{"compound": "SrCuAs(10-10)/SrTiO3(100) interface", "method": "r2SCAN+rVV10", "interfacial work of separation [J m-2]": 0.936, "minimum atom–atom distance between film and substrate [Å]": 1.99, "interface dipole [eV]": -0.0999}
{"compound": "LiRhO2(10-14)/CuRhO2(01-12) interface", "method": "r2SCAN+rVV10", "interfacial work of separation [J m-2]": 2.53, "minimum atom–atom distance between film and substrate [Å]": 1.99, "interface dipole [eV]": -0.500}
{"compound": "In(101)/Ac(100) interface, lattice match 2", "method": "r2SCAN+rVV10", "interfacial work of separation [J m-2]": 1.68, "minimum atom–atom distance between film and substrate [Å]": 3.36, "CPD [eV]": 1.39}
{"compound": "MoP(10-10)/Ba3As14(001) interface", "method": "r2SCAN+rVV10", "remark": "this method failed a lab check: work of separation", "interfacial work of separation [J m-2]": 0.584}
{"compound": "I-42d CuInSe2(101) on I4/mmm Sr4P2O(110)", "method": "r2SCAN+rVV10", "interfacial work of separation [J m-2]": 0.936, "minimum atom–atom distance between film and substrate [Å]": 2.19, "interface dipole [eV]": 2.25}
{"compound": "LaGa2(10-11)/IrO2(110) interface", "method": "r2SCAN+rVV10", "interfacial work of separation [J m-2]": 3.16, "minimum atom–atom distance between film and substrate [Å]": 1.96, "CPD [eV]": -2.33}
{"compound": "FeSe2(101)/CaCd2P2(10-11) interface", "method": "r2SCAN+rVV10", "interfacial work of separation [J m-2]": 0.542, "minimum atom–atom distance between film and substrate [Å]": 2.74, "interface dipole [eV]": 0.322}
{"compound": "Pnma P2O5(100) on R-3c GaF3(10-14)", "method": "r2SCAN+rVV10", "interfacial work of separation [J m-2]": 0.630, "minimum atom–atom distance between film and substrate [Å]": 1.97, "interface dipole [eV]": -1.34}